Simulation summary

reaction Al(N(CH3)2)(CH3)* → Al(CH3)* + N(CH3)2* on Mo(111); optB88-vdW//rev-vdW-DF2 (remark: the same calculation in rev-vdW-DF2 missed its lab check); ETS − EIS, with the adsorbed reactant as initial state 0.46 eV
amorphous indium zinc oxide with an atomic In:Zn ratio of 1:3, O atom (bonded to 4 Zn; 3.85 Å from the defect) at interstitial H (charge +1; as a hydroxyl; nearest metals Zn at 2.3 Å, In at 2.7 Å, Zn at 2.7 Å, Zn at 2.8 Å and In at 2.8 Å); r2SCAN (remark: such values missed their lab check; a learned potential made the glass; the sign means little, as η is near 1); oxygen-17 quadrupolar coupling C_Q 2.06 MHz; η (EFG) 0.95
clean (110) facet of W, reaction HfCl4 → HfCl3* + Cl* at a full inhibitor layer of ethanethiol (bound by EtSH → C2H5S* + ½ H2; 6.1 per nm²), 1.48 nm² periodic slab, gas held at 10 Pa; transition-state theory on optB88-vdW//r2SCAN+rVV10 (remark: not checked against measurements; a product has no bond to the surface, and might desorb; an unconfirmed saddle; other bonds change too; the inhibitors move aside, over an unknown barrier; with estimated vibrations); log10(k_−1/s⁻¹) for the reverse step at 250 °C 9.5
Al3Sc (scandium trialuminide) (Pm-3m), antimony replacing scandium (SbSc); RPBE (remark: not checked against measurements); E_f − E_f,min for Sb sites, Al-rich limit bounded by zero native defect formation energy 0.66 eV; E_f − E_f,min for Sb sites, Sc-rich limit bounded by zero native defect formation energy 3.63 eV; formation energy relative to the most stable Sb site, at the midpoint of the chemical potential range 2.15 eV
the 180° domain wall on (21-30) in wurtzite Al0.750Y0.250N, an IDB* with a kink every 2½ cells, whose step moves those kinks, one random arrangement of 216 sites; PBEsol on r2SCAN+rVV10 geometries (remark: not checked against measurements; a lower form on the path isn't counted); wall energy 206 mJ/m²
gaseous Al(tBu)2, name: bis(tert-butyl)aluminium; PBE0-D3(BJ)//ωB97X-D3(BJ); AIE 5.86 eV
gaseous MoF, name: molybdenum monofluoride; ωB97M-V without VV10//ωB97X-D3(BJ) (remark: not checked against measurements); rotationally averaged electronic polarisability in the static limit 8.70 Å3
quartz (silica) (P3_221), fluorine-germanium pair (FO–GeSi), charge 0, spin 1/2, about C1 symmetry, nucleus: Si with 4 O at 1.60 to 1.61 Å, 3.17 Å from the atom with the most spin; r2SCAN on HSE06 geometries (remark: the isotropic part lacks core polarization); isotropic part of the ²⁹Si hyperfine tensor -6.25 MHz; ²⁹Si dipolar hyperfine coupling T (A∥ = a_iso + 2T) -1.33 MHz
CClBrI⁻ formation by electron attachment to gas-phase CFClBrI with loss of a neutral fluorine atom; PBE0-D3(BJ)//ωB97X-D3(BJ) (remark: not checked against measurements); thermochemical threshold at 0 K 2.10 eV
Cu2O (cuprous oxide) (Pn-3m), barium replacing copper (BaCu); DD-RSH-CAM; nearest-neighbour distance dNN of Ba (neighbour: O), charge +1 2.44 angstrom; distance of the Ba atom from the lattice site, charge +1 0.75 angstrom
8-formula-unit anatase TiO2 cell containing 2 In_Ti and 1 oxygen vacancy (V_O), minimum-energy configuration among those examined, symmetry P1, at zero applied stress, ideal anatase axes ordered a ≤ b; PBEsol (remark: the same calculation in PBEsol on the r2SCAN+rVV10 structure missed its lab check; the anatase cell is probably only metastable; the anatase cell is partly reconstructed); optical relative permittivity parallel to a 5.30; ε∞ along b 5.21; ε∞ along c 5.39
2D GeS (monolayer, SnS prototype), +4% zigzag strain, transverse lattice parameter fixed, optimized from a polar starting geometry; r2SCAN (remark: not checked against measurements); VBM relative to the vacuum level above -5.372 eV; E_CBM w.r.t. the vacuum above the top surface -3.181 eV
wurtzite GaN (P63mc), interstitial Pd, in the lowest form on its migration path; HSE06 (remark: not checked against measurements); relaxation volume ΔV_rel of the 0 charge state 20.5 Å3
a-InGaZnO4 (cooling rate 3 K/ps), In atom (bonded to 5 O at 2.04 to 2.37 Å), non-defective cell, melt-quench realization 1; LAK on r2SCAN geometries (remark: such values missed their lab check, which had only other elements; a learned potential made the glass); QCC C_Q for In-115 -315 MHz
OCCHCO/Ru(10-11) adsorption system; rev-vdW-DF2; shortest adsorbate-to-substrate O–Ru bond distance 2.07 angstrom; shortest adsorbate-to-substrate C–Ru bond distance 2.05 angstrom; longest oxygen-carbon bond length in the adsorbate 1.37 angstrom; d_max(C-C) within the adsorbate 1.44 angstrom; d(C–H) in the adsorbate 1.10 angstrom
W_S + V_S (same atomic plane) in a free-standing 2H-WS2 ML; dielectric-dependent range-separated hybrid r2SCAN; thermodynamically stable charge state with the Fermi level at mid-gap 0.00 e; q_max (stable charge states) 1 e; lowest accessible stable charge state q -1 e